Simulation summary

Compound & Space group & System & Method & Remark & Bulk modulus [GPa] & expt. \\
\hline
trigonal Hf$_{10}$Ga$_6$N & No. 162 & - & PET-MAD-S 1.6 (machine-learned potential) & - & 113 & - \\
orthorhombic cadmium titanium oxide (CdTiO$_3$) & No. 62 & - & HSE06 & - & 215 & bulk modulus 212 GPa (perovskite, adiabatic aggregate value) \\
Al7PBi2Sb4 & R3m & - & PET-OMAD-S (machine-learned potential) & - & 50 & - \\
rhombohedral Ti$_3$CrTe$_6$ & No. 148 & - & PET-OMat-S (machine-learned potential) & - & 35 & - \\
CTe2 & Pa-3 & - & rVV10 & - & 11 & - \\
hexagonal YZr$_3$N$_4$ & No. 194 & - & PET-OMAD-S (machine-learned potential) & - & 216 & - \\
tetragonal CdHf$_2$Mo & No. 123 & - & PBEsol & - & 127 & - \\
trigonal WMo$_2$S$_5$Te & No. 156 & - & r2SCAN+D3(BJ) & - & 58 & - \\
hexagonal TaVGe & No. 189 & - & PET-OMat-S (machine-learned potential) & - & 192 & - \\
monoclinic Na$_2$ScSbTe$_4$ & No. 10 & - & PBEsol & - & 33 & - \\
orthorhombic ScTaPd$_6$ & No. 65 & - & PET-OMat-S (machine-learned potential) & - & 163 & - \\
orthorhombic PbZn$_2$O$_3$ & No. 71 & - & PBEsol & - & 137 & - \\
Ti2ZnGa & P4/mmm & - & PBEsol & - & 127 & - \\
tetragonal Zr$_2$RhNiCu$_2$In$_2$ & No. 115 & - & PET-OMat-S (machine-learned potential) & - & 131 & - \\
orthorhombic Nb$_3$W & No. 71 & - & PET-OMat-S (machine-learned potential) & - & 194 & - \\
cubic CrZn$_{12}$ & No. 204 & at the lattice parameters of CrAl$_{12}$ & PBEsol & - & 50 & - \\
Cd4Zn2Se5Te & P3m1 & - & PET-MAD-S 1.6 (machine-learned potential) & - & 48 & - \\
trigonal Rb$_3$ClBr$_2$ & No. 164 & - & HSE06 & - & 13 & - \\
orthorhombic NaLi$_2$AgI$_4$ & No. 40 & - & PET-MAD-S 1.6+D3(BJ) (machine-learned potential) & - & 18 & - \\
monoclinic Pt$_3$Ag$_2$Cu$_2$ & No. 12 & - & PET-OMat-S (machine-learned potential) & - & 159 & - \\
rhombohedral Ti$_2$W$_2$C$_3$ & No. 166 & - & PET-OMat-S (machine-learned potential) & doubtful: the cell is unstable against strain in DFT & 180 & - \\
tetragonal Mg$_4$HfAg$_5$ & No. 123 & - & PET-OMat-S (machine-learned potential) & - & 70 & - \\
Co5RuAl6 & Cmmm & on the lattice of Rh5RuAl6 & PET-OMat-S (machine-learned potential) & - & 109 & - \\
monoclinic MgWSe$_4$ & No. 13 & - & PET-OMAD-S (machine-learned potential) & - & 55 & - \\